Computed values

compound, space group, system, functional, remark, result
Ti3Pt2Al, P4/mmm, -, DFT-HSE06, -, volume per atom 15.4 Å³/atom
Hf2SnS4Te2, Cm, -, DFT-r2SCAN, doubtful: it includes the strain energy of another functional's geometry, enthalpy of formation -1.11 eV atom⁻¹
Ti3RuAl2N2, P3m1, -, DFT-HSE06, -, calculated band gap 0.00 eV
LiCoNiGe, F-43m, -, DFT (LDA), -, calculated band gap 0.00 eV
YNiC2, Amm2, -, PET-OMat-S (machine-learned potential), without LO-TO splitting, highest optical phonon frequency at Γ 1315 1/cm
InAl4N5, R-3m, under 4 GPa pressure, PET-MAD-S 1.6+D3(BJ) (machine-learned potential), -, volume per atom 8.9 Å³/atom
V2RhSi2, P4/mbm, -, DFT-r2SCAN, -, mass density 6.603 g/cm^3; mean NN distance 2.392 Å; a-axis length 6.131 Å; unit cell dimension c 3.492 Å; mean distance d_avg of the 15 nearest atoms from the V site 2.828 Å
Cd2HfO4, C2/m, +1.5% (001) biaxial strain, r²SCAN+rVV10, -, volume per atom 13.5 Å³/atom
Cs2K2OCl2, I4/mmm, -, SevenNet-l3i5 (machine-learned potential), -, enthalpy of formation -1.61 eV atom⁻¹
GeBi2Se4, R3m, -, DFT-r2SCAN, doubtful: it includes the strain energy of another functional's geometry, enthalpy of formation -0.32 eV atom⁻¹
KF2, I4/mmm, -, DFT-PBEsol, -, frequency of the lowest Γ-point optical mode (negative values denote imaginary frequencies) -104.0 1/cm
Ca2Pd3In, R-3m, -, DFT-HSE06, -, calculated band gap 0.00 eV
Pt6MgAl, Fm-3m, -, EAM (force field), doubtful, formation energy referenced to the I4/mcm phases of Pt3Al and Pt3Mg -9.418 meV per atom
Na3Ag2AuCl6, C2/m, -, DFT (LDA), -, CBM effective mass 0.52 m_e
Zr2Pt2AlSb, I-42d, -, DFT-HSE06, -, mass density 9.680 g/cm^3; mean NN distance 2.675 Å; a-axis length 6.278 Å; unit cell dimension c 12.56 Å; mean distance d_avg of the 8 nearest atoms from the Pt site 2.719 Å
Ga2Al3P3Sb2, R3m, on the lattice of Ga2Al3P3As2, SevenNet-l3i5 (machine-learned potential), -, frequency of the lowest Γ-point optical mode (negative values denote imaginary frequencies) 28.97 1/cm
Ge2Si, P-3m1, -, TASK, -, calculated band gap 0.96 eV
Li3Cu, Fm-3m, -, DFT-PBEsol, -, DOS within ~0.2 eV of E_F 0.380 states/eV per atom; average v_F 7.068 10⁵ m/s; isotropic shear modulus μ (Hill approximation) 8.25 GPa; Hill-averaged Young's modulus 22.57 GPa; C11 30.31 GPa; C12 27.67 GPa
InGaSe2, P3m1, applied [11-20]–[0001] shear of +3%, HSE06+D3, -, calculated band gap 1.34 eV
PtAl4, R-3m, lattice parameters set to NiAl4 values, r²SCAN-L, -, calculated band gap 0.00 eV
Sc2AgF8, C2/m, -, optB88-vdW, -, DOS within ~0.4 eV of E_F 0.213 states/eV per atom
PtIr2Si4, R-3m, under 3 GPa pressure, DFT-PBEsol, -, volume per atom 15.1 Å³/atom
Sr2La2Ag2Se5S, C2/m, -, PBEsol+D3(BJ), doubtful: it includes the strain energy of another functional's geometry, enthalpy of formation -1.59 eV atom⁻¹
BaRh2GeAs, I4mm, "under biaxial strain of +3% in the (001) plane, other dimensions fixed", MACE-MPA-0 (machine-learned potential), -, E_strain 20.65 meV per atom; average in-plane stress (tensile positive) 4.588 GPa
KSnFI2, P21/m, "under biaxial strain of +3% in the (001) plane, other dimensions fixed", HSE06+D3(BJ), without LO-TO splitting, highest optical phonon frequency at Γ 414 1/cm
Ti2MnB6, R-3m, -, DFT-r2SCAN, without LO-TO splitting, highest optical phonon frequency at Γ 913 1/cm
PbSn4Se5, R-3m, -, DFT (LDA), -, calculated band gap 0.00 eV
AuGaSiSe4, I-4, -, DFT-r2SCAN, -, calculated band gap 1.50 eV
RuIr, P3m1, -, DFT-r2SCAN, -, calculated band gap 0.00 eV
SnSi5, Imm2, -, DFT-PBEsol, doubtful: the gap is so narrow that the bands may be inverted, CBM effective mass 0.26 m_e
Na2GeN2, I4/mmm, -, DFT-PBEsol, -, volume per atom 16.2 Å³/atom
Ga5As4Sb, Imm2, -, DFT-r2SCAN, without LO-TO splitting, highest optical phonon frequency at Γ 264 1/cm